{"compound": "WTiSi2 (tungsten titanium silicide)", "space_group": "Pmc21", "system": "-1% uniaxial strain along [001]", "method": "MACE-MPA-0 (machine-learned potential)", "remark": "doubtful: it relaxed to a cell whose proportions differ from the given one's by over 8%", "V/N [Å³ per atom]": 14.1}
{"compound": "HfZrSiGe", "space_group": "Pm", "method": "r²SCAN", "V/N [Å³ per atom]": 17.8}
{"compound": "TlRbH2", "space_group": "P4/mmm", "method": "GGA-PBEsol", "V/N [Å³ per atom]": 19.5}
{"compound": "Ga3Al2As4Sb", "space_group": "R3m", "method": "PET-OMat-S (machine-learned potential)", "V/N [Å³ per atom]": 24.9}